Formula	Case	Functional	Ground-state partial charge on O from Bader analysis [e]	net Bader charge of the core-ionized oxygen atom, core-hole charge included [e]	ΔN_Bader of the adsorbate (core-hole state minus ground state, overestimates charge transfer)
pristine p(2×2)-reconstructed Si(100) with buckled dimers	O atom (bonded to C, and to Si of the surface) of intact adsorbed hexafluoroacetylacetone (enol), surface coverage 0.85 nm⁻²	r²SCAN on r²SCAN+rVV10 geometries	-1.38	-0.82	0.21